Within r2SCAN, hexagonal MoP ((11-20)-plane biaxial strain: -3%) is found to have a density of states within about 0.2 eV of the Fermi level of 0.399 states/eV per atom, a mean Fermi velocity of 6.081 10⁵ m/s, an energy relative to the unstrained cell of 40.19 meV/atom and a mean in-plane stress, positive in tension of -15.10 GPa.